pair of neutral Ag and Pt atoms in vacuum, zero of energy at infinitely separated atoms, lowest electronic state obtained by scalar-relativistic PBE0 (remark: not checked against measurements) -> interatomic potential energy U(r) at r = 0.9 Å 446.5 eV, interatomic potential energy U(r) at r = 1 Å 278.2 eV
pair of neutral K and Kr atoms in vacuum, zero of energy at infinitely separated atoms, lowest electronic state obtained by scalar-relativistic CCSD(T) (remark: not checked against measurements) -> interatomic potential energy U(r) at r = 0.9 Å 207.7 eV, interatomic potential energy U(r) at r = 1 Å 141.2 eV, interatomic potential energy U(r) at r = 1.1 Å 97.82 eV, interatomic potential energy U(r) at r = 1.2 Å 69.98 eV, interatomic potential energy U(r) at r = 1.3 Å 51.00 eV, interatomic potential energy U(r) at r = 1.4 Å 37.97 eV
pair of neutral Mg and V atoms in vacuum, zero of energy at infinitely separated atoms, lowest electronic state obtained by scalar-relativistic Hartree-Fock (remark: not checked against measurements) -> interatomic potential energy U(r) at r = 1.6 Å 8.350 eV, interatomic potential energy U(r) at r = 1.8 Å 4.800 eV, interatomic potential energy U(r) at r = 2 Å 2.862 eV, interatomic potential energy U(r) at r = 2.2 Å 1.751 eV, interatomic potential energy U(r) at r = 2.4 Å 1.103 eV, interatomic potential energy U(r) at r = 2.6 Å 0.735 eV
pair of neutral S and Te atoms in vacuum, zero of energy at infinitely separated atoms, lowest electronic state obtained by scalar-relativistic ωB97M-V (remark: not checked against measurements) -> interatomic potential energy U(r) at r = 0.25 Å 8735.3 eV, interatomic potential energy U(r) at r = 0.3 Å 5835.3 eV, interatomic potential energy U(r) at r = 0.35 Å 3987.1 eV, interatomic potential energy U(r) at r = 0.45 Å 2031.2 eV, interatomic potential energy U(r) at r = 0.5 Å 1518.8 eV, interatomic potential energy U(r) at r = 0.6 Å 904.4 eV
pair of neutral S and Zr atoms in vacuum, zero of energy at infinitely separated atoms, lowest electronic state obtained by scalar-relativistic Hartree-Fock (remark: not checked against measurements) -> interatomic potential energy U(r) at r = 0.5 Å 1219.0 eV, interatomic potential energy U(r) at r = 0.6 Å 696.8 eV, interatomic potential energy U(r) at r = 0.7 Å 434.6 eV, interatomic potential energy U(r) at r = 0.8 Å 284.0 eV, interatomic potential energy U(r) at r = 0.9 Å 187.0 eV, interatomic potential energy U(r) at r = 1 Å 121.3 eV
pair of neutral He and Be atoms in vacuum, zero of energy at infinitely separated atoms, lowest electronic state obtained by scalar-relativistic r²SCAN (remark: not checked against measurements) -> interatomic potential energy U(r) at r = 0.25 Å 181.3 eV, interatomic potential energy U(r) at r = 0.3 Å 131.5 eV, interatomic potential energy U(r) at r = 0.35 Å 97.57 eV, interatomic potential energy U(r) at r = 0.4 Å 73.27 eV, interatomic potential energy U(r) at r = 0.45 Å 55.46 eV, interatomic potential energy U(r) at r = 0.5 Å 42.26 eV
pair of neutral Te and La atoms in vacuum, zero of energy at infinitely separated atoms, lowest electronic state obtained by scalar-relativistic Hartree-Fock (remark: not checked against measurements) -> interatomic potential energy U(r) at r = 0.35 Å 10443.8 eV, interatomic potential energy U(r) at r = 0.4 Å 7260.1 eV, interatomic potential energy U(r) at r = 0.45 Å 5197.1 eV, interatomic potential energy U(r) at r = 0.5 Å 3798.1 eV, interatomic potential energy U(r) at r = 0.6 Å 2092.1 eV, interatomic potential energy U(r) at r = 0.7 Å 1269.1 eV
an isolated pair of neutral P and La atoms, lowest electronic state found, relative to the separate atoms by scalar-relativistic CCSD(T) (remark: not checked against measurements) -> interatomic potential energy U(r) at r = 0.5 Å 1496.6 eV, interatomic potential energy U(r) at r = 0.6 Å 875.6 eV, interatomic potential energy U(r) at r = 0.7 Å 526.9 eV, interatomic potential energy U(r) at r = 0.8 Å 337.3 eV, interatomic potential energy U(r) at r = 0.9 Å 229.9 eV, interatomic potential energy U(r) at r = 1 Å 158.8 eV